amorphous In-Ga oxide (In:Ga = 1:1), O atom (bonded to 1 In and 2 Ga; 3.62 Å from the defect) at an O vacancy holding one H (charge -1; as H on metal; the missing O was bonded to 1 In and 2 Ga; nearest metals In at 1.5 Å, Ga at 1.7 Å, Ga at 2.7 Å, Ga at 3.5 Å and In at 3.7 Å) | HSE06 on r²SCAN geometries (remark: such values missed their lab check; a learned potential made the glass; metals trap two of the electrons, and in HSE06 such forms are almost never as stable as charge +1) | quadrupole coupling C_Q of ¹⁷O: 5.75 MHz
the gas-phase dissociation Al(NCO)2⁻ → Al(NCO) + NCO⁻ | ωB97M-V//ωB97X-D3(BJ) (remark: not checked against measurements) | dissociation energy at 0 K: 2.00 eV
N2H4* + Cl* → NH2NH* + HCl* on TiN(100) (N/Ti termination) | harmonic transition-state theory on r²SCAN+rVV10//rev-vdW-DF2 (remark: the same calculation in rev-vdW-DF2 missed its lab check on barriers; freeing the products takes more than this barrier; only an estimate, as no saddle converged; a reactant or product has no intact minimum) | log10 of the forward rate constant in s⁻¹ (200 °C, per site at unit coverages): -2.2 | log10 of the forward rate constant in s⁻¹ (300 °C, per site at unit coverages): 0.7 | log10 of the forward rate constant in s⁻¹ (400 °C, per site at unit coverages): 2.8
Si4O5N2 (amorphous), one Kr atom | rev-vdW-DF2 on r²SCAN+rVV10 geometries (remark: not checked against measurements; a learned potential made the glass) | barrier to permeation (highest point of the easiest path through the glass, relative to the free gas, median over 5 cells): 2.95 eV | barrier to diffusion (highest point of the easiest path through the glass, relative to the lowest site, median over 5 cells): 3.17 eV
gaseous CoF(NH2)⁺, quintet, cation of: amidofluorocobalt | ωB97X-D3(BJ) (remark: a ground state's spin is unsure) | Hirshfeld charge on the Co atom: 0.88 e | Hirshfeld charge on the F atom: -0.22 e | Hirshfeld charge on the amido ligand: 0.34 e | Hirshfeld spin population on the Co atom: 2.92 | Hirshfeld spin population on the F atom: 0.22 | Hirshfeld spin population on the amido ligand: 0.86
α-quartz SiO2, Ga-for-Si substitution paired with a N-for-O substitution, C1 geometry, q = -1 | HSE06 at r²SCAN's lattice | bond length N-Si (at the defect): 1.686 Å
*N(CH3)3 + *O → *CH3N(CH2)CH3 + *OH on Ru(0001) | optB88-vdW//rev-vdW-DF2 (remark: the same calculation in rev-vdW-DF2 missed its lab check) | activation barrier from the separately adsorbed reactants: 1.65 eV
amorphous In-Zn-O with In:Zn = 1:5, Zn atom (bonded to 3 O and 1 H; to 4 O without the defect; 1.71 Å from the defect) at interstitial H (charge -1; as H on metal; nearest metals Zn at 1.6 Å, Zn at 1.7 Å, Zn at 2.4 Å, Zn at 2.6 Å and Zn at 3.1 Å) | DFT-r2SCAN (remark: such values missed their lab check; a learned potential made the glass; usually not the lowest form at this charge) | quadrupole coupling C_Q of ⁶⁷Zn: 34.4 MHz | field-gradient asymmetry η: 0.15